| Crystal | Symmetry | Theory | Remark | Highest Γ-point phonon frequency [1/cm] |
|---|---|---|---|---|
| Ru7Co | Fm-3m | HISS | without LO-TO splitting | 196 |
| dolomite-type BaB2TiO6 | R-3 | GGA-PBEsol | without LO-TO splitting | 1221 |
| RbSrCaO6I | R3 | r2SCAN meta-GGA | without LO-TO splitting | 724 |
| Ca2AuZn6 | P-3m1 | SevenNet-l3i5 (machine-learned potential) | without LO-TO splitting | 169 |